DFT results

At the scalar-relativistic CCSD(T) level, the S + Cd system (two neutral atoms in free space) (head-on impact, CM-frame energies, lowest electronic state obtained) (remark: not checked against measurements) shows a distance of closest approach (at 1000 eV) of 0.562 Å and a distance of closest approach (at 3000 eV) of 0.3821 Å.
According to scalar-relativistic MP2, the Sc + Mo system (two neutral atoms in free space) (head-on impact, CM-frame energies, lowest electronic state obtained) (remark: not checked against measurements; far from CCSD(T), as second order isn't enough) has a distance of closest approach (at 3 eV) of 1.554 Å, a distance of closest approach (at 10 eV) of 1.427 Å and a distance of closest approach (at 30 eV) of 1.255 Å.
According to scalar-relativistic LDA, the N + Fe system (two neutral atoms in free space) (head-on impact, CM-frame energies, lowest electronic state obtained) (remark: not checked against measurements) has a distance of closest approach (at 1000 eV) of 0.3553 Å and a distance of closest approach (at 3000 eV) of 0.2209 Å.
At the scalar-relativistic LDA level, an isolated pair of neutral He and Re atoms (lowest electronic state found, head-on collision, by centre-of-mass energy) (remark: not checked against measurements; lacks spin-orbit coupling, which matters here) shows a distance of closest approach (at 1 eV) of 1.827 Å, a distance of closest approach (at 3 eV) of 1.418 Å, a distance of closest approach (at 10 eV) of 1.133 Å, a distance of closest approach (at 30 eV) of 0.904 Å and a distance of closest approach (at 100 eV) of 0.664 Å.
At the scalar-relativistic ωB97M-V level, the H + Li system (two neutral atoms in free space) (head-on impact, CM-frame energies, lowest electronic state obtained) (remark: not checked against measurements) shows a distance of closest approach (at 1 eV) of 0.927 Å, a distance of closest approach (at 3 eV) of 0.827 Å, a distance of closest approach (at 10 eV) of 0.629 Å, a distance of closest approach (at 30 eV) of 0.3911 Å, a distance of closest approach (at 100 eV) of 0.1928 Å and a distance of closest approach (at 300 eV) of 0.0944 Å.
According to scalar-relativistic ωB97M-V, the S + Ge system (two neutral atoms in free space) (head-on impact, CM-frame energies, lowest electronic state obtained) (remark: not checked against measurements) has a distance of closest approach (at 1 eV) of 1.537 Å, a distance of closest approach (at 3 eV) of 1.492 Å, a distance of closest approach (at 10 eV) of 1.381 Å, a distance of closest approach (at 30 eV) of 1.206 Å, a distance of closest approach (at 100 eV) of 0.943 Å and a distance of closest approach (at 300 eV) of 0.711 Å.
At the scalar-relativistic Hartree-Fock level, an isolated pair of neutral He and Os atoms (lowest electronic state found, head-on collision, by centre-of-mass energy) (remark: not checked against measurements) shows a distance of closest approach (at 300 eV) of 0.475 Å, a distance of closest approach (at 1000 eV) of 0.3003 Å and a distance of closest approach (at 3000 eV) of 0.1841 Å.
According to scalar-relativistic LDA, the Be + Zn system (two neutral atoms in free space) (head-on impact, CM-frame energies, lowest electronic state obtained) (remark: not checked against measurements) has a distance of closest approach (at 1 eV) of 1.809 Å, a distance of closest approach (at 3 eV) of 1.574 Å, a distance of closest approach (at 10 eV) of 1.238 Å, a distance of closest approach (at 30 eV) of 0.937 Å, a distance of closest approach (at 100 eV) of 0.678 Å and a distance of closest approach (at 300 eV) of 0.4824 Å.
According to scalar-relativistic MP2, the Co + Hf system (two neutral atoms in free space) (head-on impact, CM-frame energies, lowest electronic state obtained) (remark: not checked against measurements) has a distance of closest approach (at 300 eV) of 0.837 Å.
At the scalar-relativistic r2SCAN level, the Ge + Cd system (two neutral atoms in free space) (head-on impact, CM-frame energies, lowest electronic state obtained) (remark: not checked against measurements) shows a distance of closest approach (at 1000 eV) of 0.636 Å and a distance of closest approach (at 3000 eV) of 0.4586 Å.
At the scalar-relativistic PBE0 level, the Mn + Ta system (two neutral atoms in free space) (head-on impact, CM-frame energies, lowest electronic state obtained) (remark: not checked against measurements; lacks spin-orbit coupling, which matters here) shows a distance of closest approach (at 1 eV) of 1.659 Å, a distance of closest approach (at 3 eV) of 1.559 Å, a distance of closest approach (at 10 eV) of 1.408 Å, a distance of closest approach (at 30 eV) of 1.242 Å and a distance of closest approach (at 100 eV) of 1.032 Å.
According to scalar-relativistic Hartree-Fock, the B + Rh system (two neutral atoms in free space) (head-on impact, CM-frame energies, lowest electronic state obtained) (remark: not checked against measurements) has a distance of closest approach (at 1000 eV) of 0.3829 Å and a distance of closest approach (at 3000 eV) of 0.2431 Å.
According to scalar-relativistic MP2, the Ne + Ta system (two neutral atoms in free space) (head-on impact, CM-frame energies, lowest electronic state obtained) (remark: not checked against measurements; lacks spin-orbit coupling, which matters here) has a distance of closest approach (at 1 eV) of 2.047 Å, a distance of closest approach (at 3 eV) of 1.753 Å, a distance of closest approach (at 10 eV) of 1.466 Å, a distance of closest approach (at 30 eV) of 1.213 Å, a distance of closest approach (at 100 eV) of 0.937 Å and a distance of closest approach (at 300 eV) of 0.714 Å.
According to scalar-relativistic PBE0, the Na + Tl system (two neutral atoms in free space) (head-on impact, CM-frame energies, lowest electronic state obtained) (remark: not checked against measurements) has a distance of closest approach (at 300 eV) of 0.785 Å, a distance of closest approach (at 1000 eV) of 0.551 Å and a distance of closest approach (at 3000 eV) of 0.3786 Å.
At the scalar-relativistic LDA level, an isolated pair of neutral Al and K atoms (lowest electronic state found, head-on collision, by centre-of-mass energy) (remark: not checked against measurements) shows a distance of closest approach (at 1 eV) of 2.173 Å, a distance of closest approach (at 3 eV) of 1.896 Å, a distance of closest approach (at 10 eV) of 1.538 Å, a distance of closest approach (at 30 eV) of 1.242 Å, a distance of closest approach (at 100 eV) of 0.930 Å and a distance of closest approach (at 300 eV) of 0.639 Å.
At the scalar-relativistic MP2 level, the Xe + Ta system (two neutral atoms in free space) (head-on impact, CM-frame energies, lowest electronic state obtained) (remark: not checked against measurements) shows a distance of closest approach (at 300 eV) of 1.010 Å and a distance of closest approach (at 1000 eV) of 0.751 Å.
At the scalar-relativistic Hartree-Fock level, an isolated pair of neutral Ti and Pd atoms (lowest electronic state found, head-on collision, by centre-of-mass energy) (remark: not checked against measurements) shows a distance of closest approach (at 1 eV) of 1.992 Å, a distance of closest approach (at 3 eV) of 1.814 Å, a distance of closest approach (at 10 eV) of 1.537 Å, a distance of closest approach (at 30 eV) of 1.293 Å, a distance of closest approach (at 100 eV) of 1.032 Å and a distance of closest approach (at 300 eV) of 0.808 Å.
According to scalar-relativistic r2SCAN, an isolated pair of neutral H and O atoms (lowest electronic state found, head-on collision, by centre-of-mass energy) (remark: not checked against measurements) has a distance of closest approach (at 1 eV) of 0.654 Å, a distance of closest approach (at 3 eV) of 0.621 Å, a distance of closest approach (at 10 eV) of 0.545 Å, a distance of closest approach (at 30 eV) of 0.4365 Å, a distance of closest approach (at 100 eV) of 0.2952 Å and a distance of closest approach (at 300 eV) of 0.1719 Å.
According to scalar-relativistic Hartree-Fock, the Sr + Au system (two neutral atoms in free space) (head-on impact, CM-frame energies, lowest electronic state obtained) (remark: not checked against measurements) has a distance of closest approach (at 1000 eV) of 0.719 Å and a distance of closest approach (at 3000 eV) of 0.524 Å.
At the scalar-relativistic LDA level, the V + Hf system (two neutral atoms in free space) (head-on impact, CM-frame energies, lowest electronic state obtained) (remark: not checked against measurements) shows a distance of closest approach (at 300 eV) of 0.829 Å, a distance of closest approach (at 1000 eV) of 0.618 Å and a distance of closest approach (at 3000 eV) of 0.4447 Å.
According to scalar-relativistic ωB97M-V, an isolated pair of neutral H and Sc atoms (lowest electronic state found, head-on collision, by centre-of-mass energy) (remark: not checked against measurements) has a distance of closest approach (at 1000 eV) of 0.1379 Å and a distance of closest approach (at 3000 eV) of 0.0658 Å.
At the scalar-relativistic CCSD(T) level, the Zr + Mo system (two neutral atoms in free space) (head-on impact, CM-frame energies, lowest electronic state obtained) (remark: not checked against measurements; less sure, as one determinant describes the pair poorly) shows a distance of closest approach (at 1 eV) of 1.690 Å and a distance of closest approach (at 3 eV) of 1.629 Å.
At the scalar-relativistic PBE0 level, the Nb + Sb system (two neutral atoms in free space) (head-on impact, CM-frame energies, lowest electronic state obtained) (remark: not checked against measurements) shows a distance of closest approach (at 1000 eV) of 0.703 Å and a distance of closest approach (at 3000 eV) of 0.500 Å.
According to scalar-relativistic MP2, the Hf + Au system (two neutral atoms in free space) (head-on impact, CM-frame energies, lowest electronic state obtained) (remark: not checked against measurements; lacks spin-orbit coupling, which matters here) has a distance of closest approach (at 1 eV) of 1.918 Å, a distance of closest approach (at 3 eV) of 1.843 Å, a distance of closest approach (at 10 eV) of 1.686 Å and a distance of closest approach (at 100 eV) of 1.226 Å.